Calculated properties

transition-state theory on HSE06-D3(BJ)//r²SCAN+rVV10 run on amorphous SiO2 with 4.1 OH per nm², reaction Ru(chd)(CO)3 → Ru(chd)(CO)2* + CO (Ru(chd)(CO)3 = tricarbonyl(1,3-cyclohexadiene)ruthenium) at a full inhibitor layer of trimethoxy(propyl)silane (bound by Si(nPr)(OMe)3 + H* → SiC5H13O2* + CH4O; 2.8 per nm²), 1.45 nm² cell, gas at 10 Pa (remark: not checked against measurements; from a constrained structure, not a true saddle; one patch of a glass that a learned potential made; the final products' energy is unknown; the slab has a lower form; with estimated vibrations) finished: log10 of the net rate per site in s⁻¹, ignoring competing reactions (150 °C) = -46.5, log10 of the net rate per site in s⁻¹, ignoring competing reactions (250 °C) = -37.7, log10 of the net rate per site in s⁻¹, ignoring competing reactions (350 °C) = -31.7
transition-state theory on r²SCAN+rVV10 run on bare Ru(0001) surface, reaction Ru(tmm)(CO)3 → Ru(tmm)(CO)2* + CO* (Ru(tmm)(CO)3 = tricarbonyl(trimethylenemethane)ruthenium) at a full inhibitor layer of bis(dimethylamino)dimethylsilane (bound by SiMe2(NMe2)2 → SiC6H17N2* + ½ H2; 1.9 per nm²), less one molecule per cell,, 1.57 nm² cell, gas at 10 Pa (remark: not checked against measurements; from a constrained structure, not a true saddle; the product can fall back, so it assumes a further step that takes 1 s; with estimated vibrations) finished: log10 of the net rate per site in s⁻¹, ignoring competing reactions (150 °C) = 1.5, log10 of the net rate per site in s⁻¹, ignoring competing reactions (250 °C) = 1.2, log10 of the net rate per site in s⁻¹, ignoring competing reactions (350 °C) = 1.0